Simulation summary

the study of adsorption in HSE06+D4 (starting from r²SCAN's structures) run on sulvanite Cu3TaTe4, (110) surface plane finished: E_ads of CO (HSE06+D4) = -1.33 eV
the study of adsorption in HSE06+D4 (starting from r²SCAN's structures) run on epsilon-VO(PO4) (space group Cc), (010) surface plane finished: E_ads of CO (HSE06+D4) = -0.90 eV